Simulation summary

At the LAK ΔSCF on r2SCAN geometries level, an O atom (neighbours Ga at 1.84 Å (which has 4 O), Zn at 1.97 Å (4 O), In at 2.08 Å (3 O); 2.93 Å from the defect) at an O vacancy holding one H (charge -1; as H on metal; the missing O was bonded to 1 In and 3 Zn; nearest metals In at 1.6 Å, In at 1.8 Å, Zn at 2.0 Å, Zn at 3.6 Å and In at 3.9 Å) in InGaZnO₄ (amorphous, quench rate = 270 K/ps) (remark: not checked against measurements; a learned potential made the glass; metals trap two of the electrons, and in HSE06 such forms are almost never as stable as charge +1; includes a lasting rearrangement of the glass; without the cell's charged background, about 0.2 eV higher per unit of positive charge) shows a core-electron binding energy shift ΔCEBE of O 1s from the O mean in the defect-free film of 0.66 eV.